Computed values

YCo2Sb2 (space group I4/mmm, no. 139) by DFT (r2SCAN) => PDOS(EF) of yttrium 4d orbitals per eV per atom of Y 0.39, PDOS(EF) of cobalt 3d orbitals per eV per atom of Co 0.46, PDOS(EF) of antimony 5s orbitals per eV per atom of Sb 0.018, PDOS(EF) of antimony 5p orbitals per eV per atom of Sb 0.15
LaPd2 (space group P6/mmm, no. 191) by DFT (r2SCAN) => shortest Pd–Pd bond length 2.61 Å, distance between the nearest lanthanum and palladium atoms 3.24 Å
Ti4Nb4Ir (space group I4/mmm, no. 139) by DFT (r2SCAN) => 3d orbital population per Ti atom (occupied states) 2.8, centre of gravity of the occupied Ti 3d states with respect to the Fermi energy -1.42 eV, 4d orbital population per Nb atom (occupied states) 4.4, centre of gravity of the occupied Nb 4d states with respect to the Fermi energy -1.65 eV, 5d orbital population per Ir atom (occupied states) 8.0, centre of gravity of the occupied Ir 5d states with respect to the Fermi energy -3.39 eV
Cu2Au6Al (space group P42/mnm) by DFT (r2SCAN) => D(EF) 0.29 per eV per atom